DFT results

Formula  Symmetry  Method  Effective mass of electrons [mₑ]
PtK₂Se₂  Immm, No. 71  DFT (LDA)  0.48